Computed values

We ran ωB97X-D3(BJ) on gaseous Sb2 (name: diantimony) and found that its Hirshfeld charge on each Sb atom is 0.00 e.